BaAgSn3 (I4mm), (112) surface, ending in Sn over BaSn2; r2SCAN; work function Φ: 3.82 eV